Simulation summary

crystal, theory, remark, adsorption energy E_ads (negative = bound) [eV], "reaction energy to form it from solid molybdenum and gaseous HF, H2O and H2 [eV]"
MoO2F2 adsorbed on the Mo(110) surface, optB88-vdW//rev-vdW-DF2, the same calculation in rev-vdW-DF2 missed its lab check, -4.08, -4.87